DFT results

formula & symmetry & system & functional & result \\
\hline
AlVO3 & R-3 & temperature: 300 & Boltzmann equation in the hybrid HSE06 & mean width of the phonons, as a share of their frequency, at 300 K by the Boltzmann equation in HSE06 0.97 %; share of the lattice thermal conductivity that is tunnelling between modes at 300 K by the Boltzmann equation in HSE06 2.20 % \\
pyrochlore Lu$_{2}$V$_{2}$O$_{7}$ & - & temperature: 300 & Boltzmann equation in the hybrid HSE06 & mean width of the phonons, as a share of their frequency, at 300 K by the Boltzmann equation in HSE06 18.56 % \\
Mg$_{2}$NiNb$_{2}$O$_{8}$ & C2/c, No. 15 & temperature: 300 & Boltzmann equation in the hybrid HSE06 & mean width of the phonons, as a share of their frequency, at 300 K by the Boltzmann equation in HSE06 1.90 %; share of the lattice thermal conductivity that is tunnelling between modes at 300 K by the Boltzmann equation in HSE06 12.00 % \\
NiFe$_{2}$O$_{4}$ & P4$_{1}$22, No. 91 & temperature: 300 & Boltzmann equation in the hybrid HSE06 & mean width of the phonons, as a share of their frequency, at 300 K by the Boltzmann equation in HSE06 1.42 %; share of the lattice thermal conductivity that is tunnelling between modes at 300 K by the Boltzmann equation in HSE06 2.81 % \\
LiNi3AlO5 & C2/m & temperature: 300 & Boltzmann equation in the hybrid HSE06 & mean width of the phonons, as a share of their frequency, at 300 K by the Boltzmann equation in HSE06 2.10 %; share of the lattice thermal conductivity that is tunnelling between modes at 300 K by the Boltzmann equation in HSE06 8.00 % \\
Zn3Mo2O9 & P21/m & - & Boltzmann equation in the hybrid HSE06 & mean width of the phonons, as a share of their frequency, at 300 K by the Boltzmann equation in HSE06 13.88 % \\
Bi$_{6}$NpO$_{12}$ & R-3, No. 148 & temperature: 300 & Boltzmann equation in the hybrid HSE06+D3 & mean width of the phonons, as a share of their frequency, at 300 K by the Boltzmann equation in HSE06 3.60 %; share of the lattice thermal conductivity that is tunnelling between modes at 300 K by the Boltzmann equation in HSE06 19.00 % \\
CdRuO$_{4}$ & P2/c, No. 13 & temperature: 300 & Boltzmann equation in the hybrid HSE06 & mean width of the phonons, as a share of their frequency, at 300 K by the Boltzmann equation in HSE06 2.68 %; share of the lattice thermal conductivity that is tunnelling between modes at 300 K by the Boltzmann equation in HSE06 10.24 % \\
GdRhTe & F-43m, No. 216 & temperature: 300 & Boltzmann equation in the hybrid HSE06 & mean width of the phonons, as a share of their frequency, at 300 K by the Boltzmann equation in HSE06 0.81 % \\
Mg$_{4}$VO$_{5}$ & C2/m, No. 12 & temperature: 300 & Boltzmann equation in the hybrid HSE06 & mean width of the phonons, as a share of their frequency, at 300 K by the Boltzmann equation in HSE06 0.75 %; share of the lattice thermal conductivity that is tunnelling between modes at 300 K by the Boltzmann equation in HSE06 2.05 % \\
Li2VF6 & P42/mnm & - & Boltzmann equation in the hybrid HSE06 & mean width of the phonons, as a share of their frequency, at 300 K by the Boltzmann equation in HSE06 12.09 % \\
LiMnVO$_{4}$ & P4$_{1}$22, No. 91 & temperature: 300, grain: 50 & Boltzmann equation in the hybrid HSE06 & mean width of the phonons, as a share of their frequency, at 300 K by the Boltzmann equation in HSE06 6.78 %; share of the lattice thermal conductivity that is tunnelling between modes at 300 K by the Boltzmann equation in HSE06 37.18 % \\
Tl2CdSnTe4 & I-42m & - & Boltzmann equation in the hybrid HSE06 & mean width of the phonons, as a share of their frequency, at 300 K by the Boltzmann equation in HSE06 19.30 % \\
CrSiSe3 & R-3 & temperature: 300 & Boltzmann equation in the hybrid HSE06+D3 & mean width of the phonons, as a share of their frequency, at 300 K by the Boltzmann equation in HSE06 0.50 %; share of the lattice thermal conductivity that is tunnelling between modes at 300 K by the Boltzmann equation in HSE06 1.00 % \\
Sr(N$_{3}$)$_{2}$ & Fddd, No. 70 & - & Boltzmann equation in the hybrid HSE06 & mean width of the phonons, as a share of their frequency, at 300 K by the Boltzmann equation in HSE06 8.35 % \\
MnTiO$_{3}$-II & - & temperature: 300 & Boltzmann equation in the hybrid HSE06 & mean width of the phonons, as a share of their frequency, at 300 K by the Boltzmann equation in HSE06 2.60 %; share of the lattice thermal conductivity that is tunnelling between modes at 300 K by the Boltzmann equation in HSE06 9.00 % \\
CaV$_{4}$O$_{6}$ & C2/c, No. 15 & temperature: 300 & Boltzmann equation in the hybrid HSE06 & mean width of the phonons, as a share of their frequency, at 300 K by the Boltzmann equation in HSE06 1.51 %; share of the lattice thermal conductivity that is tunnelling between modes at 300 K by the Boltzmann equation in HSE06 6.43 % \\
BaSn$_{2}$P$_{2}$ & R-3m, No. 166 & temperature: 300 & Boltzmann equation in the hybrid HSE06+D3 & mean width of the phonons, as a share of their frequency, at 300 K by the Boltzmann equation in HSE06 0.59 %; share of the lattice thermal conductivity that is tunnelling between modes at 300 K by the Boltzmann equation in HSE06 1.18 % \\
LiCrGeO4 & Imma & temperature: 300 & Boltzmann equation in the hybrid HSE06 & mean width of the phonons, as a share of their frequency, at 300 K by the Boltzmann equation in HSE06 0.80 %; share of the lattice thermal conductivity that is tunnelling between modes at 300 K by the Boltzmann equation in HSE06 1.00 % \\
CaVO2 & C2/m & temperature: 300 & Boltzmann equation in the hybrid HSE06 & mean width of the phonons, as a share of their frequency, at 300 K by the Boltzmann equation in HSE06 1.04 %; share of the lattice thermal conductivity that is tunnelling between modes at 300 K by the Boltzmann equation in HSE06 2.34 % \\
Sn3Se4 & R-3m & temperature: 300 & Boltzmann equation in the hybrid HSE06+D3 & mean width of the phonons, as a share of their frequency, at 300 K by the Boltzmann equation in HSE06 2.06 %; share of the lattice thermal conductivity that is tunnelling between modes at 300 K by the Boltzmann equation in HSE06 6.74 % \\
SrCrReO$_{6}$ & P312, No. 149 & temperature: 300 & Boltzmann equation in the hybrid HSE06 & mean width of the phonons, as a share of their frequency, at 300 K by the Boltzmann equation in HSE06 1.67 %; share of the lattice thermal conductivity that is tunnelling between modes at 300 K by the Boltzmann equation in HSE06 3.66 % \\
CuMgP$_{2}$O$_{7}$ & P2$_{1}$/c, No. 14 & temperature: 300 & Boltzmann equation in the hybrid HSE06 & mean width of the phonons, as a share of their frequency, at 300 K by the Boltzmann equation in HSE06 2.10 %; share of the lattice thermal conductivity that is tunnelling between modes at 300 K by the Boltzmann equation in HSE06 18.28 % \\
Mg(ClO$_{4}$)$_{2}$ & P2$_{1}$/c, No. 14 & - & Boltzmann equation in the hybrid HSE06 & mean width of the phonons, as a share of their frequency, at 300 K by the Boltzmann equation in HSE06 21.82 % \\